DFT results

compound	space group	system	method	result
AlMoSb	-	(100) thin film, approximately 9 Å thick, with Ga on the outermost Al sites	PBEsol	WF 4.49 eV
americium phosphide (AmP)	Fm3̄m, cubic	(1 1 0) surface, 11.9 Å slab	HSE06	total magnetic moment per atom 3.00 μ_B/atom
As₃In₅P₂	C2, monoclinic	-	PBEsol	V/N 27.0 Å³ per atom
AlFeHfRh (1 1 0) surface	F4̄3m, cubic	10.8 Å slab	MGGAC	total magnetic moment per atom 0.21 μ_B/atom
Ca2SnSiO6	C2/m	-	r²SCAN+D3(BJ)-ATM	E_form -2.74 eV per atom
Ag₃Au₄Pd (1 0 0) surface	I4/mmm, tetragonal	8.1 Å slab	PBEsol	WF 4.89 eV
Co₅Rh₃Ru	Fmm2, orthorhombic	-	PBEsol	V/N 11.8 Å³ per atom
Ca₂P₃Zn₂	P1̄, triclinic	Se(P) defect (next to 3 Ca and 4 Zn), 1-in-12 replacement	HSE06	calculated largest spacing between adjacent energy levels near the Fermi level 0.908 eV; calculated E_gap (HOMO-LUMO) 0.000 eV